Calculated properties

HSE06 run on La at the Si site in amorphous HfO2 and amorphous SiO2 between TiN(001) electrodes with 1.7 additional O per nm², 3.5 Å from the electrode's outer plane at interface 2 (with the amorphous SiO2), in the amorphous SiO2, at a site bonded to 4 O, 8.6×10¹³ per cm² (remark: one site in one model; the defect moves or rebonds away from this site; includes another atom's leaving its site; only its sign was checked against measurements) finished: change in electron barrier height, ΔΦ_B,n (positive = higher EWF) = 0.71 eV